At the transition-state theory on ωB97M-V//r2SCAN+rVV10 level, the reaction OH* + PhSH → SPh* + H2O (PhSH = benzenethiol) on methylated amorphous SiO2 with 2.8 × 10¹⁴ Si-CH3/cm² and 1.4 × 10¹⁴ OH/cm² (SiOCH model) (at a gas pressure of 10 Pa, in a 1.45 nm² simulation cell) (remark: not checked against measurements; one patch of a glass that a learned potential made; the slab may have a lower form) shows an Arrhenius desorption energy E_des of the gaseous product, T = 250 °C of 0.23 eV and a log10 k_des (k_des in s⁻¹) for the gaseous product at 250 °C of 12.2.
At the DFT (r2SCAN) level, an O atom (bonded to 1 In, 1 Ga and 1 Zn; 3.99 Å from the defect) at interstitial H (charge +1; as a hydroxyl; nearest metals In at 2.6 Å, Ga at 2.7 Å, Zn at 2.7 Å, Zn at 2.8 Å and Ga at 3.0 Å) in amorphous InGaZnO4 (a-InGaZnO4) (remark: such values missed their lab check; a learned potential made the glass) shows a ¹⁷O quadrupolar coupling constant C_Q of 2.36 MHz and a ηQ of 0.25.